DFT results

## Nb(110) with 3.3 Cl per nm² on its terrace, etch step *NbO + *Cl → NbOCl(g) (the Nb is an adatom, and takes Cl from the terrace), 1.23 nm² cell
RPBE//r2SCAN+rVV10 results
remark: not checked against measurements; its electronic state is in doubt
activation barrier: 0.40 eV

## a-SiO₂ with 4.1 OH/nm², etch step (*O)2SiF2 + HF(g) → (*O)SiF3 + *OH (HF breaking the Si-O back bond, with a neighbouring group of the surface as the proton's relay; once the site has reacted with 1 HF), site with one Si atom initially bonded to two F (1.57, 1.57 Å) and two O (1.61, 1.61 Å), 1.45 nm² surface cell
RPBE//r2SCAN+rVV10 results
remark: r2SCAN+rVV10 missed its lab check on barriers; a higher saddle may lie on the way; one patch of a glass that a learned potential made; one site of one small amorphous model; the surface is metastable, as it has a lower form
activation barrier (from the adsorbed state): 1.97 eV
transition-state energy (relative to the separated reactants): 1.57 eV
reverse barrier: 1.96 eV

## otherwise H-covered Si(110), reaction SiH2Cl2(g) → SiHCl2* + H* (dissociative adsorption) at two bonded surface atoms (bare Ge and bare Ge), 1.25 nm² cell
HSE06-D3(BJ)//r2SCAN+rVV10 results
remark: r2SCAN+rVV10 missed its lab check on barriers
activation barrier (from the adsorbed state): 0.69 eV
transition-state energy (relative to the separated reactants): 0.14 eV
reverse barrier: 2.15 eV
overall barrier (largest rise from any state to a later one): 0.69 eV

## Ru(0001) with 1.0×10¹⁴ O/cm² on its terrace, etch step *RuO3 + *O → RuO4(g) (the Ru is an adatom, and takes O from the terrace), lateral cell area of 1.01 nm²
rev-vdW-DF2//r2SCAN+rVV10 results
remark: not checked against measurements; a higher saddle may lie on the way; the saddle may be that of another motion
activation barrier: 0.82 eV
overall barrier (largest rise from any state to a later one, desorption included): 5.43 eV

## H-covered Si(110) with one adatom bound to each topmost Si, etch step (*Si)(*SiH)2SiF + HF(g) → (*SiH)2SiF2 + *SiH (HF breaking the Si-Si back bond), periodic slab with a lateral area of 1.25 nm²
rev-vdW-DF2//r2SCAN+rVV10 results
remark: r2SCAN+rVV10 missed its lab check on barriers
activation barrier (from the adsorbed state): 1.69 eV
transition-state energy (relative to the separated reactants): 1.42 eV
reverse barrier: 2.31 eV

## bare Mo(110), reaction CF3COOH → C2OF3* + O* + H* (in which further bonds part too), 1.12 nm² cell
optB88-vdW//r2SCAN+rVV10 results
remark: r2SCAN+rVV10 missed its lab check on barriers
activation barrier (from the adsorbed state): 0.67 eV
transition-state energy (relative to the separated reactants): -1.50 eV

## bare TiN(100), reaction Ru(EtCp)2 → C14H17Ru* + H* (by C-H scission, on the surface's metal atoms; Ru(EtCp)2 = bis(ethylcyclopentadienyl)ruthenium) at a full inhibitor layer of hexanethiol (bound by HexSH → C6H13S* + ½ H2; 5.6 per nm²), 1.78 nm² cell
r2SCAN+rVV10 results
remark: not checked against measurements; from a constrained structure, not a true saddle; its electronic state is in doubt
activation barrier (from the adsorbed state): 7.02 eV

## otherwise H-covered 4H-SiC(0001) with bilayer steps, reaction SiHCl3(g) → SiCl3* + H* (dissociative adsorption; SiCl3 goes to the C atom and H to the Si atom) at an atom of a step's edge and the lower terrace's nearest (bare C and bare Si), 2.62 nm² cell
RPBE//r2SCAN+rVV10 results
remark: r2SCAN+rVV10 missed its lab check on barriers
activation barrier (from the adsorbed state): 0.51 eV
transition-state energy (relative to the separated reactants): 0.72 eV
reverse barrier: 2.05 eV
overall barrier (largest rise from any state to a later one): 0.72 eV